Computed values

[r2SCAN on HSE06 geometries] baddeleyite-type hafnium(IV) oxide, Lu atom occupying a Hf lattice site paired with the O vacancy (Lu_Hf–V_O), charge 0, spin 1/2, on the O site with 3 Hf at a mean 2.08 Å, about C1 symmetry, nucleus: O with 3 Hf at 2.05 to 2.11 Å, 2.11 Å from the atom with the most spin: local spin population from Voronoi analysis = 0.049 electrons
[r2SCAN on HSE06 geometries] 4H-carborundum (P6_3mc, No. 186), Sc atom occupying a Si lattice site paired with the C self-interstitial (Sc_Si–C_i), 4H polytype, charge -2, spin 1/2, on the quasi-cubic site of Si, about Cs symmetry, nucleus: C with 4 Si at 1.87 to 1.90 Å, 3.04 Å from the atom with the most spin, mean of 2 alike: local spin population from Voronoi analysis = 0.013 electrons